Calculated properties

- ordered W0.5Mo0.5Se2, ultrathin sheet, +0.75% uniaxial strain in its plane, at right angles to a shortest lattice vector: GGA-PBE EA 3.82 eV
- Ge4NH4Cl, ultrathin sheet: GGA-PBE (remark: doubtful) EA 3.03 eV
- InGaSe2, sheet: r²SCAN (remark: doubtful) EA 4.35 eV
- ordered SnS0.5Se0.5, ultrathin sheet: GGA-PBEsol EA 3.35 eV
- BiInSe2Te, ultrathin sheet, -1% biaxial strain in its plane: PBE0@PBE (remark: doubtful) EA 4.25 eV
- GeSb2Se2Te2, ultrathin sheet, +2.25% uniaxial strain along a shortest lattice vector: HSE06 (remark: doubtful: the k-points may have missed a band edge, or a crossing of bands) EA 5.06 eV
- ordered InTe0.25Se0.25S0.5, ultrathin sheet, +2% uniaxial strain in its plane, at right angles to a shortest lattice vector: optB86b-vdW (remark: doubtful) EA 4.76 eV
- ScBiSb2Se6, sheet: WC (remark: doubtful) EA 5.05 eV
- ordered BiBr1.5I1.5, ultrathin sheet, +4.8% uniaxial strain in its plane, at right angles to a shortest lattice vector: r²SCAN (remark: doubtful) EA 4.13 eV
- ordered HfNCl0.5Br0.5, ultrathin sheet: GGA-PBE (remark: doubtful) EA 4.44 eV
- In4AlGaTe6, ultrathin sheet: GGA-PBE (remark: doubtful) EA 3.76 eV
- MoS2, ultrathin sheet, +0.5% uniaxial strain along a shortest lattice vector: PBE0@PBE EA 3.66 eV